Simulation summary

1. Lu2Mo3O12 (space group Pbcn), interstitial Lu: DD-RSH-CAM (3+/2+) thermodynamic transition level above the valence band edge 4.42 eV, (3+/2+) thermodynamic transition level below the conduction band edge 3.51 eV, (2+/+) thermodynamic transition level above the valence band edge 5.49 eV, (2+/+) thermodynamic transition level below the conduction band edge 2.44 eV, (+/0) thermodynamic transition level above the valence band edge 6.40 eV, (+/0) thermodynamic transition level below the conduction band edge 1.53 eV
2. In2BiSe4 (space group P4/nnc, no. 126), Cl_Se, in the growth that favours it most: r2SCAN+rVV10 with HSE06 band edges (remark: further charges may be stable) defect formation energy at the valence band maximum (q = +1) -0.51 eV, defect formation energy at the valence band maximum (q = -1) 2.90 eV
3. BiBa3N (space group P63/mmc, no. 194), (10-10) slab, outermost layer Bi, subsurface Ba: r2SCAN+rVV10 surface energy per unit area 0.56 J m⁻²
4. Sb2AsS2 (space group C2/m, no. 12), (10-1) slab, outermost layer S, subsurface Sb, from the bulk band edges: r2SCAN+rVV10 valence band maximum below the vacuum level 5.15 eV
5. 4H-silicon carbide, vanadium substituting for Si: HSE06 hybrid DFT (remark: shallow levels aren't counted) highest stable q 1 e, lowest stable net charge -1 e
6. SrSiO3 (space group Pm-3m), F on O's site, in the growth that favours it most: r2SCAN with HSE06 band edges (remark: further charges may be stable) defect formation energy at the valence band maximum (q = +1) -2.42 eV
7. beta-gallium oxide (space group C2/m, no. 12), Li_Ga-N_O associate: HSE06 hybrid DFT (remark: Li_Ga–N_O(+5) has rearranged away from the named sites; the host may rearrange around Li_Ga–N_O(+5); Li_Ga–N_O(+5) may not be converged) spin magnetic moment in the +5 charge state 0 μ_B
8. AgIn0.233Sc0.767O2 (space group R-3m, no. 166), substitutionally disordered alloy: r2SCAN meta-GGA ⟨dNN(In–O)⟩ 2.17 angstrom, ⟨dNN(Sc–O)⟩ 2.12 angstrom